formula  space group  system  functional  result  lab value
Si2GeSn  Fmm2  +1.5% uniaxial strain along [001]  LDA  E_strain 1.556 meV per atom; uniaxial stress (tension positive) 1.341 GPa  -
barium copper hafnium selenide (Ba2Cu2HfSe5)  C2/m  -  r2SCAN  volume 25 A^3/atom  -
sodium gold telluride (NaAuTe)  F-43m  -  optB88-vdW  formation energy per atom -0.5 eV/atom  -
zinc zirconium oxide (Zn2ZrO4)  Pbam  -  r2SCAN  volume 12 A^3/atom  -
NbMoRhAl5  Pmm2  -  PBEsol  intrinsic resistivity at 300 K 93 uOhm cm  -
LiTaO3  Cmmm  -  r2SCAN  formation energy per atom -2.7 eV/atom  LiTaO3 (hexagonal, R3c): formation enthalpy -1419.2 kJ/mol, or -2.9418 eV/atom (298 K)
BaSnSeO6  P312  -  r2SCAN+D3(BJ)  volume 15 A^3/atom  -
Hf3MoC2Si2  P3m1  -  PBEsol  lowest q = 0 optical phonon frequency ν_opt (minus sign if imaginary) 76.13 1/cm; e-ph resistivity at 300 K (I ∥ ab) 24.82 uOhm cm; phonon-induced electrical resistivity in the c direction at 300 K 55.02 uOhm cm; electron-phonon coupling constant λ 0.459; electron mean free path (EMFP) at 300 K 5.818 nm  -
ScAl3AsS3  Immm  -  r2SCAN  volume 18 A^3/atom  -
Ag4Au2TaNbSe3S5  Pm  -  r2SCAN  ⟨ε∞⟩ 5.386; direction-averaged n(0) 2.321  -
Li2NbPO6  R-3  -  SevenNet-0 (machine-learned potential)  lowest q = 0 optical phonon frequency ν_opt (minus sign if imaginary) 151.1 1/cm  -
La-Rh-Pd compound La2RhPd  Amm2  -  r2SCAN  density of states N(E) averaged over approximately EF ± 0.2 eV 0.572 states/eV per atom; average Fermi velocity 5.319 10⁵ m/s; direction-averaged Drude plasma frequency 4.413 eV; direction-averaged ρλ 14.77 10⁻¹⁶ Ω m²  -
HgSiAsH  P3m1  fixed HgSiPH cell  HSE06  calculated Eg^dir 2.031 eV  -
K4Li4SeSTe2  I4mm  -  PBEsol  VRH shear modulus G 14.79 GPa; Young's modulus (Voigt–Reuss–Hill average) 36.71 GPa; maximum zone-centre vibrational frequency of the computational cell 389.0 1/cm; ΔH_mix relative to K2Li2SeTe (P4mm) and K2Li2STe (P4mm) -0.087 meV per atom; Hill-averaged Poisson ratio 0.241; longitudinal wave velocity of the polycrystalline aggregate 3.825 km s⁻¹  -
lead cadmium telluride (Pb3CdTe4)  C2/m  -  HSE06  calculated band-gap energy 0.8 eV  -
lithium tin lead bromide (Li2SnPbBr6)  Pm  -  r2SCAN+rVV10  volume 30 A^3/atom  -